crystal	space group	method	remark	result
iron indium fluoride (FeInF₆)	R3̄, No. 148	r²SCAN	not the ground state	magnetic moment per atom 0.6 Bohr magnetons per atom
indium gold antimonide (In₄AuSb₅)	Imm2, No. 44	PET-OMAD-S (machine-learned potential)	-	formation energy per atom 0.0 eV/atom
manganese cadmium chloride (MnCdCl₂)	C2/m, No. 12	HSE	doubtful: it relaxed to a cell whose proportions differ from the given one's by over 8%	magnetic moment per atom 0.0 Bohr magnetons per atom
tantalum tungsten molybdenum phosphide (Ta₂WMoP₄)	Amm2, No. 38	PET-OMat-S (machine-learned potential)	-	volume per atom 15 A^3/atom
Cs3Rb2CuSb2	R-3m	GGA-PBEsol	-	formation energy per atom -0.4 eV/atom
Ge₂O₃	R3̄, No. 148	rVV10	without LO-TO splitting	highest phonon wavenumber at q = 0 (without LO–TO splitting) 645 1/cm
vanadium nitride (V₃N₂)	R3̄c, No. 167	LDA	-	mean density of states in a window of roughly ±0.2 eV centred on EF 0.730 states/eV per atom
intermetallic NbPt₂Al₃	P4/mmm, No. 123	HSE	-	mean density of states in a window of roughly ±0.2 eV centred on EF 0.307 states/eV per atom